Calculated properties

DFT-PBEsol predicts that the (111) surface of cubic Ag2O (Pn-3m) (8.1 Å film) has a surface energy σ of 0.60 J/m^2.
DFT (LDA) predicts that the (001) surface plane of epsilon-FeSi-type NiSi (4.5 Å film) (remark: doubtful: it includes the strain energy of another functional's geometry) has a surface energy σ of 1.27 J/m^2.
bond-order (force field) gives the (11-20) surface of wurtzite GaAs (P63mc) (10.2 Å film) a surface energy σ of 1.08 J/m^2. In experiments on GaAs (F-43m), the surface energy is 0.76 J/m² (single crystal, (110) face, double cantilever beam).
PET-OMAD-S (machine-learned potential) gives the (100) surface plane of Ga₂Zr₃ (No. 127) (7.3 Å film) a surface energy σ of 2.01 J/m^2.
PBE+D3(BJ) predicts that the (11-20) surface plane of Cs₂O (No. 166) (8.5 Å film) (remark: doubtful: it includes the strain energy of another functional's geometry) has a surface energy σ of 0.22 J/m^2.
DFT-PBEsol predicts that the (100) surface of NaZnSb (P4/nmm) (8.8 Å film) has a surface energy σ of 0.41 J/m^2.
DFT-PBEsol predicts that the (100) surface plane of MgHg₂STe₂ (No. 44) (4.5 Å film) has a surface energy σ of 0.25 J/m^2.
DFT-PBEsol gives the (110) surface plane of Al₂CuNi (No. 123) (10.2 Å film) a surface energy σ of 1.50 J/m^2.
RPBE predicts that the (110) surface plane of Ru₂NbTi (No. 123) (8.6 Å film) (remark: doubtful: it includes the strain energy of another functional's geometry) has a surface energy σ of 2.07 J/m^2.
MACE-MPA-0 (machine-learned potential) predicts that the (100) surface plane of TiZrO₄ (No. 4) (14.5 Å film) has a surface energy σ of 1.01 J/m^2.
DFT-PBEsol predicts that the (101) surface plane of Mn₂LaSi₂ (No. 139) (11.1 Å film) has a surface energy σ of 1.93 J/m^2.
PBE+D3 predicts that the (11-20) surface plane of Al₂AsBi (No. 160) (4.2 Å film) (remark: doubtful: it includes the strain energy of another functional's geometry) has a surface energy σ of 0.54 J/m^2.